bare TiN(100) vs. a-SiO<sub>2</sub>, σ(OH) = 4.1 nm⁻², initial uptake of bis(cyclopentadienyl)dihydridomolybdenum after the inhibitor bis(dimethylamino)dimethylsilane (100 Pa; a layer with a one-molecule gap in each cell wherever it stays), precursor at 10 Pa | transition-state theory on rev-vdW-DF2//r2SCAN+rVV10 (no better than guessing on published processes) (remark: this method missed its lab check on sticking probabilities; first steps on ideal surfaces, not a film's selectivity; one patch of a glass that a learned potential made; the slab has a lower form; this approach missed its lab check on selectivity; uptake on SiO2 is rough; uptake on TiN(100) may be too high) | log10 of the uptake rate on TiN(100) over that on SiO2 (150 °C): 28.3 | log10 of the uptake rate on TiN(100) over that on SiO2 (250 °C): 23.6